Calculated properties

PET-OMAD-S+D3(BJ) (machine-learned potential) gives KLaTi2O6 (Amm2) an average volume per atom of 11.7 Å³/atom. RPBE predicts that La1 O6 Sc2 Y1 (P4/mmm, tetragonal) has a theoretical bandgap of 2.60 eV. HSE06 gives a freestanding sheet of Cd1 I4 Sn1 (constrained to the PbSnI4 lattice) a theoretical Eg^dir of 2.985 eV. PET-OMAD-S (machine-learned potential) predicts that ordered Hf0.4Zr0.6N (R-3m, rhombohedral) has a bulk modulus K of 251 GPa. PBEsol predicts that CrVO4-type VPO4 (Cmcm, orthorhombic) (remark: not the ground state) has a net magnetic moment μ of 0.33 μB/atom. EAM (force field) predicts that Al1 Co2 Mo1 (P4/mmm, tetragonal) (remark: doubtful: it relaxed to a cell whose proportions differ from the given one's by over 8%) has a bulk modulus K of 108 GPa. PET-OMAD-S (machine-learned potential) predicts that C2 Mo1 Ta2 V1 (P3m1, trigonal) has a G_Hill of 101.8 GPa, a polycrystalline Young's modulus (Hill) of 267.2 GPa, a stiffness matrix element C11 of 444.3 GPa, a stiffness matrix element C12 of 125.6 GPa, a stiffness matrix element C13 of 147.8 GPa and a stiffness matrix element C33 of 413.1 GPa. PBE predicts that ordered Ta0.5Nb0.5P (Cm, monoclinic) (pressure: 6 GPa) has an average volume per atom of 15.5 Å³/atom. HSE06 gives Al1 La1 Te3 (I-4m2, tetragonal) a theoretical bandgap of 0.00 eV. SevenNet-0 (machine-learned potential) predicts that Ni2Cu5 (R-3m) has a lowest optical-branch frequency at the BZ center (negative for an imaginary mode) of 42.06 cm⁻¹. r2SCAN predicts that Ag2 Cu1 Mg3 Y3 (Amm2, orthorhombic) has a density of electronic states g(E) within roughly 0.2 eV on either side of the Fermi level of 0.887 states/eV per atom. PBE predicts that Ti3C2 (R3m) (+2% biaxial strain in the (0001) plane) has a density of electronic states g(E) within roughly 0.2 eV on either side of the Fermi level of 0.456 states/eV per atom, an energy difference ΔE with respect to the unstrained lattice of 12.25 meV per atom and an average in-plane stress (σxx + σyy)/2 (tensile > 0) of 7.998 GPa. LDA gives zinc blende SnC (F-43m, cubic) (remark: doubtful) a relative permittivity εr (electronic contribution, averaged over directions) of 10.06 and an orientationally averaged refractive index in the long-wavelength limit of 3.173. mBJ gives S4 Sn1 Sr2 (Ama2, orthorhombic) an electron band mass of 0.93 m0. LDA predicts that moschelite (HgI) (pressure: 3 GPa) has a theoretical Eg^dir of 1.605 eV. LAK predicts that B1 Ga1 N3 Sb1 (P3m1, trigonal) (remark: doubtful) has a density of electronic states g(E) within roughly 0.4 eV on either side of the Fermi level of 0.224 states/eV per atom.